Computed values

optB88-vdW//r2SCAN+rVV10 predicts that the reaction Ru(EtCp)2 → C14H17Ru* + H* (by C-H scission; Ru(EtCp)2 = bis(ethylcyclopentadienyl)ruthenium) at a full inhibitor layer of ethanol (bound by EtOH → C2H5O* + ½ H2; 5.4 per nm²), less one molecule per cell, on clean (0001) facet of Co (surface cell area 1.47 nm²) (remark: not checked against measurements; the reference layer relaxed to a lower form) has a reaction energy (from the separated reactants to the adsorbed products) of 0.09 eV.
RPBE//rev-vdW-DF2 gives the reaction AlH(CH3)2Br* + TaBr4* → Al(CH3)2Br* + TaHBr4* on the Al-terminated Al3Ta(110) surface (remark: this method puts whole depositions too far uphill) a reaction energy (each species adsorbed separately) of 0.22 eV.
HSE06-D3(BJ)//r2SCAN+rVV10 predicts that the reaction Si(nPr)Cl3 → Si(nPr)Cl2* + Cl* (Si(nPr)Cl3 = trichloro(propyl)silane) on amorphous Al2O3 surface bearing 7.2 OH groups per nm² (surface cell area 1.11 nm²) (remark: not checked against measurements; one patch of a glass that a learned potential made; the slab has a lower form) has a reaction energy (from the separated reactants to the adsorbed products) of -0.54 eV.
rev-vdW-DF2 gives the surface reaction Mo(NH2)F2(ads) + H(ads) → Mo(NH2)F(ads) + HF(ads) on Mo/N-terminated β-Mo2N(001) (remark: this method puts whole depositions too far uphill) a reaction energy (each species adsorbed separately) of 1.48 eV.
optB88-vdW//r2SCAN+rVV10 gives the reaction MoO2Cl2 → MoO2Cl2* (between the inhibitors) at a full inhibitor layer of trimethoxy(propyl)silane (bound by Si(nPr)(OMe)3 → SiC6H15O3* + ½ H2; 1.9 per nm²) on clean (0001) facet of Ru (surface cell area 1.57 nm²) (remark: not checked against measurements; the inhibitors move aside, over an unknown barrier) a reaction energy (from the separated reactants to the adsorbed products) of -1.64 eV.
HSE06-D3(BJ)//r2SCAN+rVV10 gives the reaction O-H* + Hf(NMe2)4 → O-Hf(NMe2)3* + HNMe2 (Hf(NMe2)4 = tetrakis(dimethylamido)hafnium) at a full inhibitor layer of hexamethyldisilazane (bound by SiMe3(NHSiMe3) + H* → SiC3H9* + SiC3H11N; 2.5 per nm²), less one molecule per cell, on amorphous HfO2 surface bearing 6.7 OH groups per nm² (surface cell area 1.19 nm²) (remark: not checked against measurements; one patch of a glass that a learned potential made; the separated products may be too high) a reaction energy (from the separated reactants to the separated products) of -1.64 eV.
rev-vdW-DF2 on r2SCAN+rVV10 geometries predicts that the reaction Si-C + H2 → Si-H + H-C of one molecule with one Si-C bond in organosilicate glass (SiCOH) with CH2 as a quarter of its bridges (modelled as Si32C16O48H32) (at one 1.88 Å bond picked for a low transition state, with the attacked Si bonded to 1 O and 3 C, and the leaving C to 2 H and 2 Si at angles of 107°, 108° and 117° to the bond) (remark: the same calculation in r2SCAN+rVV10 missed its lab check on reaction energies; the glass is a bond-switching model) has a reaction energy (from the free gas and the empty glass, negative if favourable) of 0.40 eV.
RPBE//rev-vdW-DF2 gives the reaction NHNH* → 2 NH* on Rh(211) (remark: not checked against measurements) a reaction energy (each species adsorbed separately) of -1.23 eV.